Calculated properties

## Hf₂Se₃S (Cm, No. 8), two-dimensional (2D) nanosheet, 1-layer
PBE0@PBE results
electron affinity: 4.4 eV

## AlBAsSb (R3m, No. 160), (112̄0) surface plane, 7.8 Å thick film
r2SCAN results
electron affinity: 4.4 eV

## ZnSe, slab cut parallel to the (110) plane, around 10 Å in thickness
HSE06@PBE results
electron affinity: 3.5 eV

## CoSbO₄ (Imma, No. 74), (110) surface plane, 8.4 Å thick film
PBE+rVV10L results
electron affinity: 5.1 eV

## In₂NP (P3m1, No. 156), (112̄0) surface plane, 3.9 Å thick film
HSE06 results
electron affinity: 3.5 eV

## Si₂CGe (P3m1, No. 156), (112̄0) surface plane, 3.4 Å thick film
PBE results
electron affinity: 4.5 eV

## SnGeTe₂, two-dimensional (2D) nanosheet
PBE results
remark: doubtful
electron affinity: 3.5 eV

## Na₂BrCl (P4/mmm, No. 123), (110) surface plane, 11.5 Å thick film
PBE0@PBE results
electron affinity: 1.3 eV

## AgGaS₂, slab cut parallel to the (110) plane, thickness ≈ 8 Å, indices referred to the ordered cell, Se substituted for the outermost S
PBE results
electron affinity: 4.2 eV

## tetragonal ZrO₂, (100) surface plane, 9.0 Å thick film
RPBE results
electron affinity: 2.2 eV
experiment: ZrO2 (phase not stated): electron affinity = 2.07 eV

## Si-III, (001) surface plane, 10.0-Å-thick slab passivated with hydrogen
HSE03 results
electron affinity: 3.7 eV

## AlN, (001) film, about 10 Å thick
LDA results
electron affinity: 1.6 eV

## YScInN3 (P3m1), (11-20) surface, 10.1 Å film
PBE results
electron affinity: 2.7 eV

## HgZn₄Se₄Te (Imm2, No. 44), (100) surface plane, 4.2 Å thick film
r²SCAN+D4 results
electron affinity: 3.7 eV

## InGaZnO4 (R3m), (11-20) surface, 5.0 Å film
PBEsol results
remark: doubtful: the cells may differ in a second way, such as a distortion that only some of them made, so their differences needn't come from the stated change
electron affinity: 4.7 eV

## CsCl-type CsI (Pm-3m), (110) surface, 13.2 Å film
r2SCAN results
electron affinity: 1.1 eV
experiment: CsI (Pm-3m): electron affinity = 0.1 eV

## CdI2-type HfSe₂, two-dimensional (2D) nanosheet, 3-layer slab
HSE06@PBE results
electron affinity: 4.7 eV

## romarchite (SnO), two-dimensional (2D) nanosheet, 1-layer
r²SCAN+rVV10 results
electron affinity: 2.4 eV
experiment: SnO (P4/nmm): electron affinity = 3.8 eV (printed film about 4 nm thick, UPS)

## t-HfO₂, (100) surface plane, 3.6 Å thick film
revPBE results
electron affinity: 2.0 eV
experiment: HfO2 (phase not stated): electron affinity = 2.5 eV

## HfThSi₂O₈ (I4̄m2, No. 119), (100) surface plane, 10.3 Å thick film
r²SCAN+rVV10 results
electron affinity: 2.6 eV

## InGaAsSb (P3m1, No. 156), (112̄0) surface plane, 8.6 Å thick film
B3LYP results
electron affinity: 3.4 eV

## LaLuS3 (P21/m), (100) surface, 20.6 Å film
PBE+D3(BJ) results
electron affinity: 3.5 eV

## YScIn2N4 (C2/m), (010) surface, 6.7 Å film
PBEsol results
electron affinity: 3.8 eV

## rutile SnO₂, (001) surface plane, 6.4 Å thick film
HSE06@PBE results
electron affinity: 5.9 eV
experiment: SnO2 (P42/mnm): electron affinity = 4.8 eV